First-principles data

PBEsol ΔSCF on r2SCAN geometries run on diamond-cubic germanium, (Al_Ge + P_Ge) complex, at the measured lattice, charge 0, atom: P with 3 Ge at 2.40 to 2.41 Å and 1 Al at 2.41 Å, part of the defect (remark: such values missed their lab check, which had only other elements; one k-point can split like atoms by about 0.3 eV; less sure, as charge may have moved towards the hole) finished: P 2p binding energy minus that of phosphorus substituting for germanium in charge state +1 = -0.48 eV
RPBE + Boltzmann transport run on anti-post-perovskite NPV3 (remark: the same calculation in r2SCAN missed its lab check; the phonons aren't converged; the mean free path is too short for Boltzmann transport to be reliable) finished: electrical resistivity due to phonon scattering at 673 K, current along a = 207 μΩ-cm, electron-phonon resistivity at 673 K along [010] = 316 μΩ-cm, electron-phonon resistivity at 673 K along [001] = 145 μΩ-cm, ρ_ph,avg at 673 K (average over directions) = 201 μΩ-cm
r2SCAN on r2SCAN+rVV10 geometries run on a free-standing (001) film of 6 cation layers cut from tetragonal (P42/nmc) Hf0.5Zr0.5O2, indexed on a 3.6 × 3.6 × 5.2 Å cell, Hf and Zr in alternate planes, with 2 × (O added as a peroxide) on each face per 26 Å² cell (remark: not checked against measurements) finished: surface energy (mean of both faces, relative to the crystal and free O2 at 0 K) = 1.9 J/m2, energy with respect to the bulk monoclinic (P21/c) phase and isolated O2 at 0 K = 629.0 meV per cation, total energy of the corresponding bulk phase relative to the bulk m-phase (P21/c) = 113.7 meV per cation, ΔE_rxn for bare film + O2 → surface peroxide, per O added (negative if exothermic) = 0.405 eV, vacuum-level difference ΔE_vac between the two sides (absolute value) = 0.00 eV
rev-vdW-DF2//r2SCAN+rVV10 run on amorphous SiO2 with 4.1 Si-CH3 groups/nm², tricarbonyl(trimethylenemethane)ruthenium adsorbed, cell footprint 1.45 nm² (remark: not checked against measurements; one patch of a glass that a learned potential made; the slab may have a lower form) finished: non-dissociative adsorption energy (negative if bound) = -0.48 eV
r2SCAN + defect scattering theory run on Hf2Si in I4/mcm, Hf vacancy (remark: not checked against measurements) finished: orientationally averaged specific residual resistivity (dilute limit) = 97.9 μΩ cm per at.%, dilute-limit defect resistivity per at.% for current along a = 129 μΩ cm per at.%, out-of-plane (c-axis) residual resistivity per at.%, dilute limit = 35.6 μΩ cm per at.%
r2SCAN+rVV10 run on amorphous HfO2 with 6.7 OH per nm², carrying the product of Ru(tmm)(CO)3 → Ru(tmm)(CO)2* + CO, H2 adsorbed, cell footprint 1.19 nm² (remark: not checked against measurements; one patch of a glass that a learned potential made) finished: non-dissociative adsorption energy (negative if bound) = -0.13 eV
r²SCAN run on Ag solute at the Σ5(210)[001] STGB in fcc Rh, solute replacing Rh at 3.6 Å from the GB plane, coverage of 1 atom per 0.81 nm² (remark: this method missed its lab check) finished: energy change on moving the solute from a substitutional site in bulk Rh to the segregation site = -0.10 eV
HISS + transition-state theory with r2SCAN prefactors run on interstitial H in amorphous In-Ga-Zn oxide (In:Ga:Zn = 3:2:1) (remark: a learned potential made the glass; the activation energy is too high, to judge by measurements) finished: standard deviation over samples of the activation energy of the defect's diffusivity at charge +1, 100 to 400 °C = 0.21 eV